Simulation summary

NaReBr6 [C2/m, no. 12] / r2SCAN+rVV10 / ρ × λ (worst axis) 137 ×10⁻¹⁶ Ω m² / spin polarisation of the current 100 %
La3NiRu [Pmmn, no. 59] / r2SCAN / ρ × λ (worst axis) 34.4 ×10⁻¹⁶ Ω m² / spin polarisation of the current 21 %